Ga8Ir3Er3 in Immm; r2SCAN; formation energy from the elements: -0.74 eV per atom
CdLiRbTe2 in I-4m2; r²SCAN+rVV10; formation energy from the elements: -1.02 eV per atom
C8H12O2 in P2_1; r²SCAN+rVV10; formation energy from the elements: -0.25 eV per atom
MnCdLiCl6 in P4_2nm; r²SCAN+U; formation energy from the elements: -1.43 eV per atom
Sr2PdSnO6 in P21/c; r2SCAN; formation energy from the elements: -2.02 eV per atom
Cu5Ge2Se7 in C2; r2SCAN; formation energy from the elements: -0.31 eV per atom
MnAg3I2Cl6 in C2/m; r²SCAN+U+rVV10; formation energy from the elements: -0.67 eV per atom
Ga4Pt2MgY in Amm2; r2SCAN; formation energy from the elements: -0.81 eV per atom
BeKCsBr4 in P2_1/m; r²SCAN+rVV10; formation energy from the elements: -1.72 eV per atom
CuRh4La in P-6m2; r2SCAN; formation energy from the elements: -0.38 eV per atom
NaZn2GaO4 in I-42m; r2SCAN; formation energy from the elements: -1.81 eV per atom
Ir2CaO6 in Pnma; r2SCAN; formation energy from the elements: -1.41 eV per atom
Y6As3P2Se in C2/m; r2SCAN; formation energy from the elements: -1.92 eV per atom
MgZrPd2Sb2 in I-42d; r2SCAN; formation energy from the elements: -0.83 eV per atom
AlPdNiZr in P-3m1; r2SCAN; formation energy from the elements: -0.74 eV per atom
Al7Au3Y in R-3c; r2SCAN; formation energy from the elements: -0.56 eV per atom
π-erbium orthoborate; r2SCAN; formation energy from the elements: -3.42 eV per atom
ZnTlLiF4 in P2_1/m; r2SCAN; formation energy from the elements: -2.47 eV per atom
Al3CrSc3Ge2 in P-62m; r2SCAN; formation energy from the elements: -0.62 eV per atom
Y2Ru5GeSi2 in P4/mbm; r2SCAN; formation energy from the elements: -0.67 eV per atom
Ga3RuNb2 in P6_3/mmc; r2SCAN; formation energy from the elements: -0.41 eV per atom
Y3La2 in Pnma; r2SCAN; formation energy from the elements: 0.05 eV per atom
AuNaI6 in P-1; r²SCAN+rVV10; formation energy from the elements: -0.38 eV per atom
ordered Ta0.75Nb0.25V2 in P3m1; r2SCAN; formation energy from the elements: -0.12 eV per atom